## low quartz (silica), Zr–Zr defect pair (Zr$_{Si}$–Zr$_{Si}$), total magnetization (μB): 0 for q = 0, 1 for q = -1, metastable minimum for q = 0
HISS results
remark: the same atoms are lower as another defect; the pair isn't bound at some charges
mass-weighted displacement ΔQ between the charge states (0/-1): 5.00 amu^½ Å
largest displacement of an atom between the charge states (0/-1): 0.54 Å

## 4H-silicon carbide, Si-site Fe (Fe$_{Si}$), at a hexagonal (h) Si lattice site, total spin moment 5 μB in the -1 charge state and 4 μB in the -2 charge state
DFT-HSE06 results
mass-weighted displacement ΔQ between the charge states (-1/-2): 0.46 amu^½ Å
largest displacement of an atom between the charge states (-1/-2): 0.05 Å

## wurtzite AlN in P63mc, Sc on Al's site next to interstitial H, net spin 0 μB at charge +1 and 1 μB at charge 0, in a metastable form at charge 0
DFT-HSE06 results
remark: one charge is never the lowest (negative U)
mass-weighted displacement ΔQ between the charge states (+1/0): 1.73 amu^½ Å
largest displacement of an atom between the charge states (+1/0): 0.18 Å

## monoclinic ZrO2 in P21/c, Pb on Zr's site, net spin 0 μB at charge 0 and 1 μB at charge -1
HISS results
remark: one charge is never the lowest (negative U)
mass-weighted displacement ΔQ between the charge states (0/-1): 1.75 amu^½ Å
largest displacement of an atom between the charge states (0/-1): 0.17 Å

## wurtzite GaN in P63mc, As on N's site next to As on N's site, net spin 0 μB at charge +2 and 1 μB at charge +1
DFT-HSE06 results
mass-weighted displacement ΔQ between the charge states (+2/+1): 3.85 amu^½ Å
largest displacement of an atom between the charge states (+2/+1): 0.25 Å

## HZO in Pc, Hf-site Si (Si$_{Hf}$), μ$_{tot}$(q = -1) = 1 μB, μ$_{tot}$(q = -2) = 0 μB
HISS results
mass-weighted displacement ΔQ between the charge states (-1/-2): 2.36 amu^½ Å
largest displacement of an atom between the charge states (-1/-2): 0.18 Å

## monoclinic HfO2 in P21/c, Al on Hf's site next to a vacancy of O, on the O site with 4 Hf neighbours at a mean 2.20 Å, net spin 1 μB at charge 0 and 0 μB at charge -1, in a metastable form at charge 0
DFT-r2SCAN results
mass-weighted displacement ΔQ between the charge states (0/-1): 2.74 amu^½ Å
largest displacement of an atom between the charge states (0/-1): 0.10 Å